Computed values

When a freestanding (010)-oriented Hf0.5Zr0.5O2 thin film 6 cation layers thick, cut from the ferroelectric orthorhombic Pca2_1 phase (polar axis c, Hf and Zr in alternate planes, with 2 × (O replaced by NH) on each face per 27 Å² cell) is calculated with r2SCAN+rVV10 (remark: not checked against measurements), the surface relaxation of the metal-layer spacing d_3,4 compared with the bulk crystal (first layer outermost, mean of both surfaces) is -0.7 %.